{"compound": "adlayer of TiCp on Si-terminated C54-TiSi2(111)", "system": "1.82 nm² surface supercell", "method": "rev-vdW-DF2", "work function for an areal density of 0.6 adsorbates per nm² [eV]": 4.40, "mean Bader charge per adsorbate at 0.6 per nm² [e]": 0.81, "work function for an areal density of 1.1 adsorbates per nm² [eV]": 4.25, "mean Bader charge per adsorbate at 1.1 per nm² [e]": 0.79, "work function for an areal density of 1.7 adsorbates per nm² [eV]": 4.16, "mean Bader charge per adsorbate at 1.7 per nm² [e]": 0.77}
{"compound": "adsorbate layer of OH on NiSi2(111) with Si termination", "system": "1.15 nm² surface supercell", "method": "rev-vdW-DF2", "remark": "the surface itself rearranges; may be far too high, as forms that rebuild the surface were set aside", "work function for an areal density of 13.0 adsorbates per nm² [eV]": 3.88, "mean Bader charge per adsorbate at 13.0 per nm² [e]": -0.79, "work function for an areal density of 15.6 adsorbates per nm² [eV]": 4.18, "mean Bader charge per adsorbate at 15.6 per nm² [e]": -0.79}
{"compound": "C2H5/Co(0001)", "system": "0.85 nm² surface supercell", "method": "rev-vdW-DF2", "work function for an areal density of 1.2 adsorbates per nm² [eV]": 4.42, "mean Bader charge per adsorbate at 1.2 per nm² [e]": -0.31, "work function for an areal density of 2.4 adsorbates per nm² [eV]": 4.16, "mean Bader charge per adsorbate at 2.4 per nm² [e]": -0.35, "work function for an areal density of 3.5 adsorbates per nm² [eV]": 3.85, "mean Bader charge per adsorbate at 3.5 per nm² [e]": -0.36}
{"compound": "pseudomorphic Ni/Cu(100)", "system": "θ = 1 ML", "method": "r2SCAN+rVV10", "Φ [eV]": 4.90, "nearest-neighbor distance from the first layer to substrate Cu [angstrom]": 2.48, "first-layer Bader charge per atom [e]": -0.01, "unsigned Hirshfeld spin moment per atom in the outermost layer [μ_B]": 0.83, "top-layer εd relative to EF [eV]": -1.62}
{"compound": "adsorbate layer of SiCl on Mo3Si(110) with Si termination", "system": "1.35 nm² surface supercell", "method": "rev-vdW-DF2", "work function for an areal density of 5.9 adsorbates per nm² [eV]": 5.45, "mean Bader charge per adsorbate at 5.9 per nm² [e]": -0.10, "work function for an areal density of 7.4 adsorbates per nm² [eV]": 5.46, "mean Bader charge per adsorbate at 7.4 per nm² [e]": -0.08, "work function for an areal density of 8.9 adsorbates per nm² [eV]": 5.52, "mean Bader charge per adsorbate at 8.9 per nm² [e]": -0.07}
{"compound": "ethylcyclopentadienyl adlayer on the mixed Co/Si-terminated CoSi(100) surface", "system": "1.56 nm² surface supercell", "method": "rev-vdW-DF2", "remark": "at best metastable in rev-vdW-DF2", "work function for an areal density of 5.1 adsorbates per nm² [eV]": 4.05, "mean Bader charge per adsorbate at 5.1 per nm² [e]": -0.56}
{"compound": "pseudomorphic Ni/W(100)", "system": "2 ML thick", "method": "r2SCAN+rVV10", "remark": "the slab's magnetism may be an artefact", "Φ [eV]": 4.04, "nearest-neighbor distance from the first layer to substrate W [angstrom]": 2.53, "first-layer Bader charge per atom [e]": -0.38, "unsigned Hirshfeld spin moment per atom in the outermost layer [μ_B]": 0.03, "top-layer εd relative to EF [eV]": -1.26}
{"compound": "an adlayer of Cp on W(110)", "system": "1.14 nm² cell", "method": "rev-vdW-DF2", "work function for an areal density of 0.9 adsorbates per nm² [eV]": 4.28, "mean Bader charge per adsorbate at 0.9 per nm² [e]": -1.03, "work function for an areal density of 1.8 adsorbates per nm² [eV]": 3.75, "mean Bader charge per adsorbate at 1.8 per nm² [e]": -1.12, "work function for an areal density of 3.5 adsorbates per nm² [eV]": 3.56, "mean Bader charge per adsorbate at 3.5 per nm² [e]": -1.23}
{"compound": "orthorhombic PtSi (platinum silicide)", "space_group": "Pnma", "system": "suspended (010)-oriented film, 0.18 nm in thickness,, 1-atom-thick layer", "method": "PBEsol on rescaled r2SCAN geometries", "remark": "this method missed its lab check on elements' work functions; as cut, the layer is separate chains rather than a bonded sheet; partly reconstructed from the ideal cut", "work function Φ [eV]": 4.97}
{"compound": "an adlayer of CH3C on Al-terminated γ-TiAl(110)", "system": "1.37 nm² cell", "method": "rev-vdW-DF2", "work function for an areal density of 0.7 adsorbates per nm² [eV]": 4.13, "mean Bader charge per adsorbate at 0.7 per nm² [e]": -1.78, "work function for an areal density of 2.9 adsorbates per nm² [eV]": 3.75, "mean Bader charge per adsorbate at 2.9 per nm² [e]": -1.82, "work function for an areal density of 4.4 adsorbates per nm² [eV]": 3.62, "mean Bader charge per adsorbate at 4.4 per nm² [e]": -1.79}
{"compound": "RhSi", "space_group": "Pnma", "system": "free-standing 0.47 nm diameter [010] nanowire, 4 atoms per repeat, as Rh2Si2", "method": "RPBE on rescaled r2SCAN geometries", "remark": "this method missed its lab check on elements' work functions", "work function Φ [eV]": 3.56}
{"compound": "pseudomorphic tantalum on a bare WC (0001) surface terminated by tungsten", "system": "3 ML thick", "method": "r2SCAN+rVV10", "Φ [eV]": 5.09, "nearest-neighbor distance from the first layer to substrate W [angstrom]": 2.80, "first-layer Bader charge per atom [e]": 0.18, "unsigned Hirshfeld spin moment per atom in the outermost layer [μ_B]": 0.00, "top-layer εd relative to EF [eV]": 1.22}
{"compound": "P adlayer on the mixed Co/Si-terminated CoSi2(110) surface", "system": "1.21 nm² surface supercell", "method": "rev-vdW-DF2", "remark": "the surface itself rearranges", "work function for an areal density of 16.5 adsorbates per nm² [eV]": 4.82, "mean Bader charge per adsorbate at 16.5 per nm² [e]": -0.20}
{"compound": "cubic Nb (niobium)", "space_group": "Im-3m", "system": "suspended (100)-oriented film, 1.83 nm in thickness,, 11 monolayers", "method": "RPBE on rescaled r2SCAN geometries", "remark": "this method missed its lab check on elements' work functions", "work function Φ [eV]": 3.38}
{"compound": "pseudomorphic Cu on Au(111)", "system": "1 monolayer", "method": "r2SCAN+rVV10", "Φ [eV]": 4.54, "nearest-neighbor distance from the first layer to substrate Au [angstrom]": 2.62, "first-layer Bader charge per atom [e]": 0.14, "unsigned Hirshfeld spin moment per atom in the outermost layer [μ_B]": 0.00, "top-layer εd relative to EF [eV]": -2.15}
{"compound": "pseudomorphic Au/Mo(110)", "system": "2 ML thick", "method": "r2SCAN+rVV10", "Φ [eV]": 5.15, "nearest-neighbor distance from the first layer to substrate Mo [angstrom]": 2.86, "first-layer Bader charge per atom [e]": -0.25, "unsigned Hirshfeld spin moment per atom in the outermost layer [μ_B]": 0.00, "top-layer εd relative to EF [eV]": -3.79}